kesterite-type CZGS, rhenium-for-copper substitution (site 1 of 2), 1 in 10 | BEEF-vdW (remark: doubtful: it includes the strain energy of another functional's geometry) | ΔE_sub: 3.46 eV
In6GaP4As3 (Cm), S substituting for As (next to 4 In), 1 in 9 | PET-OMAD-S (machine-learned potential) | ΔE_sub: -0.63 eV
Pt2Cu3 (C2/m, no. 12), cobalt-for-platinum substitution, 1 in 12 | r²SCAN | ΔE_sub: 0.51 eV
GaAl5As3Sb3 (P3m1, no. 156), selenium-for-arsenic substitution (next to 3 Al and 1 Ga), 1 in 12 | MACE-MPA-0 (machine-learned potential) | ΔE_sub: -0.06 eV
InGaAsSb (P2221, no. 17), selenium-for-antimony substitution, 1 in 8 | r2SCAN+SOC (remark: doubtful: it includes the strain energy of another functional's geometry) | ΔE_sub: -0.28 eV
In3AlAs2Sb2 (Cm, no. 8), germanium-for-antimony substitution (site 1 of 4), 1 in 8 | HSE06 (remark: doubtful: it includes the strain energy of another functional's geometry) | ΔE_sub: 1.13 eV
Sc2GeSb2Te7 (P-3m1, no. 164), bromine-for-tellurium substitution (next to 3 Sc), 1 in 21 | HSE06 (remark: doubtful: it includes the strain energy of another functional's geometry) | ΔE_sub: -0.08 eV
L10 VRh, nickel-for-rhodium substitution, 1 in 16 | HSE06 (remark: doubtful: the cells may differ in a second way, such as a distortion that only some of them made, so their differences needn't come from the stated change) | ΔE_sub: 0.60 eV
Co2B (I4/mcm), Ge substituting for Co, 1 in 16 | MACE-MPA-0 (machine-learned potential) | ΔE_sub: 1.14 eV
Sr3Cu2Ga7 (C2/m), Ni substituting for Cu, 1 in 6 | PET-OMat-S (machine-learned potential) | ΔE_sub: -0.28 eV
Zr2GaSb3 (P-4m2, no. 115), lead-for-gallium substitution, 1 in 4 | HSE06 | ΔE_sub: 1.15 eV
Mg2Si (Fm-3m), In substituting for Mg, 1 in 16 | PET-OMAD-S (machine-learned potential) | ΔE_sub: 0.75 eV
indium monosulfide (Pnnm, no. 58), hafnium-for-indium substitution, 1 in 16 | OFR2 (remark: doubtful: it includes the strain energy of another functional's geometry) | ΔE_sub: -1.02 eV
Ag3VTe4 (Pmn21, no. 31), tantalum-for-vanadium substitution, 1 in 4 | r2SCAN+D3(BJ)-ATM | ΔE_sub: -0.07 eV
PtZn7 (Fm-3m, no. 225), gold-for-platinum substitution, 1 in 4 | GAM (remark: doubtful) | ΔE_sub: 1.17 eV
NpIn3 (Pm-3m), Y substituting for Np, 1 in 8 | r²SCAN (remark: doubtful) | ΔE_sub: -2.35 eV
TiNb3C2P2 (P3m1, no. 156), selenium-for-phosphorus substitution (next to 3 Nb and 3 Ti), 1 in 8 | BEEF-vdW (remark: doubtful: it includes the strain energy of another functional's geometry) | ΔE_sub: 0.42 eV
KNa2LaCl6 (R3, no. 146), lithium-for-sodium substitution (site 1 of 2), 1 in 6 | HSE06 (remark: doubtful: it includes the strain energy of another functional's geometry) | ΔE_sub: 0.15 eV
Zr4ZnGaC2 (P-6m2), Ta substituting for Zr (site 1 of 2), 1 in 16 | r²SCAN | ΔE_sub: 0.13 eV
Y2CI2 (R-3m, no. 166), germanium-for-carbon substitution, 1 in 7 | mBEEF (remark: doubtful: it includes the strain energy of another functional's geometry) | ΔE_sub: -0.51 eV
NbMo3S3Se5 (Cm, no. 8), nitrogen-for-sulfur substitution (next to 2 Mo and 1 Nb), 1 in 6 | LDA (remark: doubtful: it includes the strain energy of another functional's geometry) | ΔE_sub: 1.22 eV
BaSrAg2Te2F2 (P4mm), H substituting for F, 1 in 8 | BEEF-vdW (remark: doubtful: it includes the strain energy of another functional's geometry) | ΔE_sub: 5.21 eV
Ba3SrNb2O9 (P-3m1, no. 164), zirconium-for-niobium substitution, 1 in 4 | GGA-PBEsol | ΔE_sub: 1.16 eV
Ga3AlP2As2 (Amm2, no. 38), antimony-for-arsenic substitution, 1 in 8 | PET-OMAD-S (machine-learned potential) | ΔE_sub: 0.73 eV